Calculated properties

Compound	Symmetry	Theory	Average volume per atom [A^3/atom]
GeNa₂PbSe₄	Cm, monoclinic	r²SCAN+rVV10+SOC	24.8
MoO₆Pb₃	R3̄, rhombohedral	DFT (PBEsol)	16.1
GaAl2BP4	Pm	PET-OMat-S+D3(BJ) (machine-learned potential)	17.7
GeP₃Ta₄	C2, monoclinic	DFT (PBEsol)	15.9